| formula | case | theory | remark | net atomic charge of Ta from Bader analysis of the ground state [e] |
|---|---|---|---|---|
| amorphous HfO2 between TaN(001) electrodes with 4.8 more O per nm² | Ta atom (bonded to 6 N at 2.20 to 2.28 Å; 4.4 Å into the electrode from the electrode's outer plane) in a stack | r²SCAN | one small model of the interface; the stack has a lower, rebuilt form | 1.80 |